Simulation summary

Within r2SCAN+rVV10, K3HfS3 (space group C2/m) is found to have an electron effective mass m* of 1.40 m₀.
Within r²SCAN, Nb3Ru3Ir2 (space group Pmmm) is found to have a real relative permittivity (n² − k²) at 633 nm of 5.9 and an imaginary part of the dielectric function at 633 nm of 34.
Within r²SCAN, Y4Co3Ga (space group Pmm2) is found to have a bulk modulus B of 62 GPa.
Ca2PdAuAl4 (space group Amm2) was studied in r²SCAN, where its ΔHf equals -0.66 eV atom⁻¹.
Within r²SCAN, MgZrCr (space group P4/nmm) is found to have a Cr–Cr nearest-neighbor distance of 2.54 Å, a shortest Zr–Cr distance of 2.89 Å and a Mg–Mg nearest-neighbor distance of 3.04 Å.
CaAu2Ga5 (space group C2/m) was studied in r²SCAN, where its density of states at the Fermi level with spin-orbit coupling equals 0.33 per eV per atom.
Ti3NbFe4 (space group P4/mmm) was studied in r²SCAN, where its interband ε2 at 0.5 eV equals 53, its interband ε2 at 0.75 eV equals 33, its interband ε2 at 1 eV equals 26, its interband ε2 at 1.25 eV equals 24, its interband ε2 at 1.5 eV equals 22 and its interband ε2 at 2 eV equals 20.
Within r²SCAN, Pd6AuGa2 (space group Fmmm) is found to have a (ρλ)_max (worst transport axis) of 12.5 ×10⁻¹⁶ Ω m².